[r2SCAN] Ge₆SnSe₈, arsenic substitutional on selenium (As_Se) (site 4 of 4) in a sheet, 1 of 16 replaced: total magnetic moment per cell = 1 Bohr magnetons, largest local spin magnetic moment μ_spin = 0.164 Bohr magnetons